compound & space group & theory & E_coh [eV/atom] \\
\hline
tetragonal KN3 & I4/mcm & r²SCAN+rVV10 & 4.07 \\
AlSc2 & P63/mmc, no. 194 & r²SCAN & 4.25 \\